Calculated properties

Hf2CoNiSi2 in R3m; r2SCAN; N(E) within ~0.4 eV of EF: 0.762 states/eV per atom; spin polarization near EF: -33.59 %; largest atomic spin magnetic moment: 0.653 μ_B
tetragonal Al11ZnTi4 in P4mm, no. 99, aluminum-site cadmium (Cd_{Al}) (site 4 of 7), doped with 9.09% cadmium; PBEsol; N(E) within ~0.4 eV of EF: 0.412 states/eV per atom
monoclinic MoNb2Ta5C8 in C2/m, no. 12, niobium-site tungsten (W_{Nb}), 1 in every 4 substituted; HSE06; N(E) within ~0.4 eV of EF: 0.271 states/eV per atom
Mg2AuGa2 in C2/m, Ag substituting for Mg (9-fold site), 1 in 12; HSE06; N(E) within ~0.4 eV of EF: 0.259 states/eV per atom
orthorhombic GaCu3Hf2 in Fmmm, no. 69, copper-site silver (Ag_{Cu}) (site 1 of 2), doped with 16.7% silver; M11-L; N(E) within ~0.4 eV of EF: 0.626 states/eV per atom
orthorhombic TiBr2I in Ama2, no. 40; r2SCAN+D3(BJ); N(E) within ~0.4 eV of EF: 0.643 states/eV per atom; largest atomic spin magnetic moment: 0.136 μ_B
orthorhombic MoTiV2S8 in Pmm2, no. 25, neutral antisite molybdenum on the vanadium sublattice (Mo_{V}) (site 1 of 2), supercell of 24 atoms; vdW-DF-cx; N(E) within ~0.4 eV of EF: 0.587 states/eV per atom; spin polarization near EF: 0.07 %; total magnetic moment per cell: 0.516 μ_B; largest atomic spin magnetic moment: 0.186 μ_B
hexagonal Y5Ge3 in P63/mcm, no. 193; vdW-DF3-opt2; N(E) within ~0.4 eV of EF: 0.638 states/eV per atom
orthorhombic TlNb5 in Cmmm, no. 65; HISS+SOC; N(E) within ~0.4 eV of EF: 0.620 states/eV per atom
hexagonal Bi2GaHf6 in P-62m, no. 189, neutral hafnium monovacancy (V_{Hf}) (11-fold site), supercell of 27 atoms; r2SCAN; N(E) within ~0.4 eV of EF: 0.493 states/eV per atom
MoSi2-type AlAu2, aluminum-site lead (Pb_{Al}), 1 in every 9 substituted; HSE12; N(E) within ~0.4 eV of EF: 0.236 states/eV per atom
tetragonal PtRh3 in I4/mmm, no. 139, neutral oxygen at an interstitial site (O_{i}), supercell of 32 atoms; SOGGA; N(E) within ~0.4 eV of EF: 1.436 states/eV per atom
A15 SnMo3, tin-site yttrium (Y_{Sn}), 1 in every 8 substituted; HSE12s; N(E) within ~0.4 eV of EF: 0.468 states/eV per atom
hexagonal In3Zn2 in P63/mmc, no. 194, neutral zinc monovacancy (V_{Zn}), supercell of 30 atoms; HSE06; N(E) within ~0.4 eV of EF: 0.347 states/eV per atom
trigonal SnPd2Se3 in P-3, no. 147, neutral palladium monovacancy (V_{Pd}) (next to 4 Se and 2 Sn), supercell of 36 atoms; GAM; N(E) within ~0.4 eV of EF: 0.441 states/eV per atom
tetragonal Co3MoSi5 in I-4m2, no. 119, neutral antisite molybdenum on the silicon sublattice (Mo_{Si}) (site 3 of 3), supercell of 36 atoms; optPBE-vdW; N(E) within ~0.4 eV of EF: 0.317 states/eV per atom